Computed values

hexagonal molybdenum phosphide MoP [P-6m2, No. 187], Ru diffusion by exchange with a vacancy, on Mo's site, paired with a vacancy of Mo, rich limits set by the pure elements or spontaneous vacancies, ignoring other compounds
functional: RPBE on r2SCAN geometries
remark: the same calculation in r2SCAN missed its lab check; a structure wasn't relaxed in its final electronic state; a saddle isn't fully relaxed; diffusion in real samples may be far faster
activation energy of diffusion with equilibrium vacancies (Mo-rich): 5.65 eV
activation energy of diffusion with equilibrium vacancies (P-rich): 4.40 eV

diamond cubic Si [Fd-3m], Zn on Si's site next to interstitial Fe, charge 0, spin 2, about Cs symmetry, nucleus: Si with 4 Si at 2.34 to 2.41 Å and 1 Fe at 2.48 Å, 2.48 Å from the atom with the most spin, mean of 2 alike
functional: PBEsol on HSE06 geometries
net spin on the atom (in its Voronoi cell): 0.073 electrons